Simulation summary

1. three-step thermal Cu ALD (Cu(acac)2 → CH3CH2I → H2) on Cu(111), doses: 10 Pa for 2 s then 100 Pa for 10 s then 100 Pa for 10 s, with 5 s purges, acac: acetylacetonate: a mean-field microkinetic model on rev-vdW-DF2 (worse than guessing on published processes) (remark: this model missed its lab check; the precursor already loosens a ligand as it lands; the model has no sink for the precursor's carbon, so any that stays limits growth; no growth of Cu; that may be false, as this functional puts deposition too far uphill; a gap in growth may be false, as a full layer can jam in the model) net growth per cycle (GPC) of Cu at 200 °C 0.072 atoms/nm²